First-principles data

| compound | space group | case | method | calculated largest eigenvalue gap in the neighborhood of the Fermi level [eV] | calculated energy separation between the highest filled and lowest empty states [eV] |
|---|---|---|---|---|---|
| Cd4HgSeTe4 | #8 | - | HSE06 hybrid DFT | 0.783 | 0.783 |
| HZO (HfZrO4) | #109 | - | DD-RSH-CAM | 7.117 | 7.117 |
| Zn8S3Se3Te2 | #156 | - | HSE06 hybrid DFT | 1.302 | 1.302 |
| ZrTi4S10 | #164 | - | HSE06+D3(BJ) | 0.522 | 0.522 |
| La2WO6 | #14 | - | r2SCAN meta-GGA | 3.513 | 3.513 |
| Mg3Cd3STe5 | P3m1 | neutral S vacancy, 48-atom cell | GGA-PBEsol | 0.589 | 0.589 |
| ZrNbNO3 | #4 | V_O[0] center (next to 1 Nb and 2 Zr), 24-atom simulation cell | r2SCAN+D3(BJ) | 2.094 | 0.516 |
| CsNa2As | #59 | - | r2SCAN meta-GGA | 0.573 | 0.573 |